When NaOCN (sodium cyanate) (#8) is calculated with r²SCAN, the maximum longitudinal piezoelectric modulus e_max is 0.27 C/m² and the highest electromechanical coupling k² of a plate in the thickness-longitudinal mode is 5.1 %.
When cristobalite-type BPO4 (I-4) is calculated with r²SCAN, the maximum longitudinal piezoelectric modulus e_max is 0.27 C/m², the largest longitudinal piezoelectric strain constant d33* is 1.8 pC/N, the maximum longitudinal piezoelectric voltage coefficient is 41.9 mV m/N, the highest shear piezoelectric constant d of any crystal cut is 5.5 pC/N, the hydrostatic charge constant (dh) is 0.0 pC/N and the highest electromechanical coupling k² of a plate in the thickness-longitudinal mode is 0.9 %.